DFT results

Formula  System  Theory  Remark  Φ_(surface+adsorbate) [eV]
uncovered (111) face of platinum  intact adsorbed MeOH, θ = 0.94 nm⁻²  r²SCAN on r²SCAN+rVV10 geometries  -  4.98
uncovered (111) face of aluminum  intact adsorbed CF2, θ = 0.91 nm⁻²  r²SCAN on r²SCAN+rVV10 geometries  at best metastable, as a reacted form is lower  4.54
bare Cu(111)  adsorbed product of the step Me* → CH2* + H* (earlier: Me is adsorbed alone), coverage 1.14 per nm²  r²SCAN on r²SCAN+rVV10 geometries  the product may have lower forms  4.67
uncovered (111) face of palladium  intact adsorbed Mo(CO)6, θ = 0.95 nm⁻²  r²SCAN on r²SCAN+rVV10 geometries  at best metastable, as a reacted form is lower  5.54
TiN(111) with NH adsorbed at 100% of the lattice positions that the next N atoms would occupy  adsorbed product of the step N-Ti(C5H5)(NMe2)2* + NH3 → N-Ti(C5H5)(NH2)(NMe2)* + HNMe2 (earlier: TiCp(NMe2)3 binds at N-H and loses NMe2 as HNMe2), θ = 1.08 nm⁻²  r²SCAN on r²SCAN+rVV10 geometries  an idealized termination; the product may have lower forms  2.77
Ir(111) surface with a 1/4 ML (2×2) oxygen overlayer in fcc hollow sites  intact adsorbed SiH3, θ = 0.98 nm⁻²  r²SCAN on r²SCAN+rVV10 geometries  at best metastable, as a reacted form is lower  5.82